First-principles data

r2SCAN+rVV10 predicts that ordered BeTe0.8S0.2 (P21, No. 4) has a magnetic moment of 0.00 Bohr magnetons per atom.
r2SCAN meta-GGA predicts that Mg2SiB6 (P6/mmm, No. 191) has a magnetic moment of 0.00 Bohr magnetons per atom.
r2SCAN+rVV10 predicts that AlSiCN (Pmn21, No. 31) has a magnetic moment of 0.00 Bohr magnetons per atom.
r2SCAN+rVV10 predicts that Y2BiTe2 (P4/nmm, No. 129) has a magnetic moment of 0.00 Bohr magnetons per atom.